an ordered Ga₀.₆Al₀.₄P(100) slab (C2) (thickness t = 4.3 Å) was studied in HSE06 hybrid DFT, where its E_surf equals 1.47 J m-2.

Within HSE06 hybrid DFT, a neutral As-on-P antisite (next to 3 Al and 1 In) in In4Al4P3As5 (Cm) (32-atom cell) is found to have a calculated largest gap near E_F of 1.661 eV and a calculated E_LUMO − E_HOMO of 1.661 eV.

Within BEEF-vdW, Ga_Ge (site 2 of 2) in SnGe₂SiSe₈ (P2) (1-in-8 replacement) (remark: doubtful: it includes the strain energy of another functional's geometry) is found to have an energy of substitution of 0.11 eV.

Ca₃Lu₄O₉ (R3) was studied in GGA-PBEsol, where its static dielectric constant ε_0 equals 17.3.

Within HSE06 hybrid DFT, Ni2Cu5 (Immm) is found to have a calculated E_gap of 0.00 eV.

Within r2SCAN+rVV10, SrY₂Ni₄Ga₂ (C2/m) is found to have a formation energy per atom of -0.47 eV/atom.

Zn_Pd in Sr₂Pd₂Ag (P4/mbm) (1-in-12 replacement) was studied in r2SCAN meta-GGA, where its average DOS within approximately ±0.4 eV of the Fermi level equals 0.416 states/eV per atom.

Within r2SCAN meta-GGA, wurtzite InN (P6₃mc) is found to have a unit cell dimension a of 3.548 Å and a unit-cell parameter c of 5.722 Å. Measurements on InN (P63mc) find a = 3.533, c = 5.693 Å (300 K).

ZrNbVN (P4mm) was studied in GGA-PBEsol, where its average volume per atom equals 13.9 Å3/atom.

A neutral Zn-on-Mg antisite (next to 8 Au and 4 Zn) in Mg2PdAu4Zn (P4/mmm) (32-atom cell, from the pure elements) was studied in r2SCAN+SOC (remark: doubtful: it includes the strain energy of another functional's geometry), where its defect formation energy equals 0.76 eV.

Within GGA-PBEsol, TlIn₄I₅ (Immm) (remark: doubtful) is found to have an electron effective mass of 0.24 m_e.

Within HSEsol, Na₄BaAs₂ (R3̄m) is found to have a calculated E_gap of 1.12 eV.